Calculated properties

Formula  Space group  Theory  Result
RbK2HoV2O8  P-3m1, no. 164  r2SCAN meta-GGA  electron mass m* in the basal (ab) plane 1.4 m0; electron effective mass along c 3.5 m0
Na4OsO5 (sodium osmium oxide)  I4, no. 79  r2SCAN meta-GGA  electron mass m* in the basal (ab) plane 3.8 m0; electron effective mass along c 16 m0
KSr2RuO5 (potassium strontium ruthenium oxide)  Immm, no. 71  r2SCAN meta-GGA  electron m* (∥ a) 1.2 m0; electron effective mass along c 27 m0
Sr2ZrF8  I-42m  r2SCAN meta-GGA  electron mass m* in the basal (ab) plane 8.4 m0; electron effective mass along c 7.2 m0